{"compound": "aqueous half-reaction [Ce(H2O)9]⁴⁺ + e⁻ ⇌ [Ce(H2O)8]³⁺ + H2O", "method": "LC-ωPBE-D3(BJ)/SMD//B3LYP-D4 with no outer waters and a literature proton hydration energy", "remark": "the same calculation in ωB97M-V/SMD missed its lab check; the method's mean absolute error on like measurements is 0.44 V", "E⁰ vs. standard hydrogen electrode [V]": 3.33}
{"compound": "gaseous Ta(CH2Ph)Cl4", "system": "name: (benzyl)tetrachlorotantalum", "method": "ωB97M-V without VV10//ωB97X-D3(BJ)", "remark": "not checked against measurements", "orientationally averaged static electronic polarizability [Å^3]": 27.0}
{"compound": "alpha-cristobalite SiO₂ (101) surface carrying 4.9 × 10¹⁴ NH₂/cm²", "system": "band of the Si-N stretch of NH2 bonded to Hf and Si (mixed with the motion of the slab's own bonds; one mode per cell) at the reacting site after the step N-H* + Hf(NEtMe)4 → N-Hf(NEtMe)3* + HNEtMe, computational cell 1.6 nm² in area", "method": "r2SCAN+rVV10", "remark": "one of several forms of this termination; the product may have lower forms", "average bond length for the stretching mode [Å]": 1.756, "Cartesian interatomic force constant along the bond [eV/Å²]": 16.0}
{"compound": "first transition state in the aqueous cleavage of the Si-O bond of Si(CH3)(OH)2-OSiH3 (a cluster model of a low-k organosilicate) by H3PO4", "system": "3 further explicit waters, etchant at 1 mol/L, associative path; at this point: Si-O forms", "method": "ωB97M-V/SMD//B3LYP-D4", "Wiberg bond order between the central Si and the leaving O": 0.65, "charge of the central Si in Knizia's intrinsic atomic orbital scheme [e]": 1.80, "partial charge on the leaving oxygen from intrinsic atomic orbital analysis [e]": -1.03, "bond order (Wiberg) of the nascent Si–O bond": 0.21}
{"compound": "zinc-blende AlP", "space_group": "F4̄3m", "system": "tungsten interstitial (Wᵢ), using elemental reference phases for the atomic chemical potentials", "method": "rev-vdW-DF2 with HSE06 band edges", "remark": "a lower state may be missing; not checked against measurements", "ΔH_f (E_F = E_VBM + E_g/2) [eV]": 3.94, "ground-state defect charge for E_F − E_V = E_g/2 [e]": 1}
{"compound": "reaction producing HfF(OH)₃ plus Y(OH)₃(H₂O) from Y(OH)₂(OHf(OH)₃)(H₂O) and HF in aqueous medium", "system": "pure water as a continuum only, non-dissociated solutes at 1 mol/L", "method": "LC-ωPBE-D3(BJ)/SMD//B3LYP-D4", "remark": "checked against only a few measurements; the continuum hydrates HF too weakly", "ΔG at 25 °C [kJ/mol]": -46.3}
{"compound": "amorphous Ga-Zn oxide (Ga:Zn = 1:5)", "system": "Zn atom (neighbours O at 1.91, 1.97, 2.00 and 2.13 Å; nearest metal Ga at 2.74 Å; 2.55 Å from the defect) at interstitial H (charge +1; as a hydroxyl; nearest metals Zn at 2.4 Å, Zn at 2.5 Å, Zn at 2.5 Å, Zn at 2.6 Å and Zn at 2.6 Å)", "method": "HSE06 ΔSCF on r2SCAN geometries", "remark": "not checked against measurements; a learned potential made the glass; without the cell's charged background, about 0.2 eV higher per unit of positive charge", "Zn 2p core-level binding energy shift relative to the Zn average in the defect-free film [eV]": 0.31}
{"compound": "H-terminated Si(100)-(2×1) (one H per dimer atom)", "system": "O atom (in C5H6F3O2; bonded to H and C; donating an H bond to O) of reacted trifluoroacetylacetone (enol) (turned into C5H6F3O2 (with H from the slab, on Si)), adsorption density 0.85 nm⁻²", "method": "r2SCAN ΔSCF on r2SCAN+rVV10 geometries", "remark": "its lab check passed, but had no case like this; other products may be lower", "O 1s XPS peak position on a binding-energy scale zeroed at the adsorbate-free surface's vacuum level and calibrated with one measured line [eV]": 537.64}
{"compound": "the reaction Al(C2H5)3F* → Al(C2H5)2F* + C2H5* on Al-terminated γ-TiAl(110)", "method": "rev-vdW-DF2", "remark": "this method puts whole depositions too far uphill", "ΔE_r (each adsorbed species calculated separately) [eV]": -0.31}
{"compound": "Ta/N co-substituted tetragonal HfO₂ of space group P42/nmc, with Ta on 3.12% of cation sites and N on 1.56% of anion sites", "system": "fully relaxed, single Hf₃₁TaO₆₃N SQS", "method": "DFT (LDA)", "remark": "not checked against measurements; the cell is held, and may deform if free", "mean high-frequency relative permittivity": 5.30}
{"compound": "AlH(CH₃)I adsorbed on the Al-terminated Al₃Ta(110) surface", "method": "optB88-vdW//rev-vdW-DF2", "remark": "the same calculation in rev-vdW-DF2 missed its lab check on binding energies", "Gibbs free energy change on adsorption (harmonic) at 200 °C and 10 Pa [eV]": -0.71, "Gibbs free energy change on adsorption (harmonic) at 300 °C and 10 Pa [eV]": -0.43, "Gibbs free energy change on adsorption (harmonic) at 400 °C and 10 Pa [eV]": -0.16}
{"compound": "gas-phase dissociative electron attachment e⁻ + Mo(NtBu)2Cl → Mo(NtBu)2 + Cl⁻", "method": "B2GP-PLYP-D3(BJ)//ωB97X-D3(BJ)", "remark": "not checked against measurements; spin-contaminated; a ground state's spin is unsure", "thermodynamic threshold energy at 0 K [eV]": 1.30}